Calculated properties

C2H8CdI2N4Se2 (space group P21/c)
functional: rVV10
lowest optical phonon at the zone centre (negative if imaginary): 16.09 cm⁻¹

TaCoNi2 (space group Pmmn)
functional: EAM (force field)
lowest optical phonon at the zone centre (negative if imaginary): 110.6 cm⁻¹

Zr2BP (space group Cmcm)
functional: DFT (PBEsol)
lowest optical phonon at the zone centre (negative if imaginary): 68.19 cm⁻¹

Co3CuSe4S4 (space group C2/m)
functional: rVV10
lowest optical phonon at the zone centre (negative if imaginary): 95.44 cm⁻¹